First-principles data

With r²SCAN, we obtain for MnUSe3 in Cmcm a d_NN(Mn–Se) of 2.58 angstrom and a d_NN(U–Se) of 2.86 angstrom.

With r²SCAN, we obtain for V5P2N in Pbam an average partial charge on vanadium by Bader partitioning of 1.01 e, an average partial charge on phosphorus by Bader partitioning of -1.67 e and an average partial charge on nitrogen by Bader partitioning of -1.72 e.

Calculations on NaCd4As3 in R-3m with r²SCAN yield a bulk modulus K of 40 GPa.

Calculations on CeNdS3 in Pnma with r²SCAN yield a valence band edge splitting ΔE_v between spin channels of 1.04 eV and a CBM offset between the two spin channels of 0.08 eV.